Computed values

1. (10-11)-oriented Ti2In2N surface in R-3m, half a plane of N termination above Ti: r2SCAN outward shift δz of outer N atoms with respect to mid-slab -0.37 Å
2. (100)-oriented ordered Sc2Se0.5S2.5 surface in C2/m, Sc termination above 2 S: r2SCAN outward shift δz of outer Sc atoms with respect to mid-slab -0.27 Å
3. (01-15)-oriented LuCuO2 surface in R-3m, half a plane of Cu termination above LuO2: r2SCAN outward shift δz of outer Cu atoms with respect to mid-slab -0.96 Å
4. Bi2MgS4 in C2/m, (31-2) surface, ending in S over Bi: r2SCAN outward shift δz of outer S atoms with respect to mid-slab 0.05 Å
5. (001)-oriented AgMnPO4 surface in P-1, O termination above P: r2SCAN+U outward shift δz of outer O atoms with respect to mid-slab -0.50 Å
6. MoMn2B4 in Immm, (112) surface, ending in B over MnB: r2SCAN outward shift δz of outer B atoms with respect to mid-slab -0.08 Å
7. (001)-oriented Ba3O surface in Cmme, Ba termination above 2 Ba: r2SCAN+rVV10 outward shift δz of outer Ba atoms with respect to mid-slab -0.30 Å
8. (001)-oriented chiolite Na5Al3F14 surface, half a plane of Na termination above F: r2SCAN outward shift δz of outer Na atoms with respect to mid-slab -0.43 Å